At the r²SCAN+rVV10 level, NiAu(CN)4 in Cmcm shows a mean atomic volume of 16 Å3/atom. At the rev-vdW-DF2 level, BaCu in R-3m shows a mean atomic volume of 34 Å3/atom. At the r²SCANh level, Zn16Hf7RuO32 in C2/m shows a mean atomic volume of 13 Å3/atom. According to r²SCAN+rVV10, Ba3Ta2S7 in I4/mmm has a mean atomic volume of 24 Å3/atom. At the r²SCAN0 level, triclinic Ga₂O₆Sr₃ in P1, #1 shows a mean atomic volume of 16 Å3/atom. According to r²SCAN+rVV10, orthorhombic Bi₂O₅S in Aem2, #39 has a mean atomic volume of 15 Å3/atom. At the r²SCAN level, cubic Hf₆Ni₁₆Si₇ in Fm-3m, #225 shows a mean atomic volume of 13 Å3/atom. According to r²SCAN, tetragonal LiNNi in P4/mmm, #123 has a mean atomic volume of 11 Å3/atom. According to r²SCAN+rVV10, cubic AlN₄Ti₃ in Pm-3m, #221 has a mean atomic volume of 9 Å3/atom. According to r²SCAN, hexagonal BBa₃O₇P in P6₃mc, #186 has a mean atomic volume of 16 Å3/atom. At the r²SCAN level, cubic Sb₃Zr₄ in I-43d, #220 shows a mean atomic volume of 23 Å3/atom. At the r²SCAN level, Rb2NaAu2 in C2/c shows a mean atomic volume of 35 Å3/atom.